DFT results

Formula, System, Method, Remark, Quadrupole coupling constant C_Q of ¹¹⁵In [MHz]
amorphous InGaZnO4 of low density (5.53 g/cm³), "In atom (bonded to 5 O; 2.58 Å from the defect) at interstitial H (charge +1; as a hydroxyl; nearest metals In at 2.6 Å, In at 2.6 Å, In at 2.7 Å, Ga at 2.8 Å and Ga at 2.8 Å)", HSE06 on r2SCAN geometries, "such values missed their lab check, which had only other elements; a learned potential made the glass; includes a lasting rearrangement of the glass", 341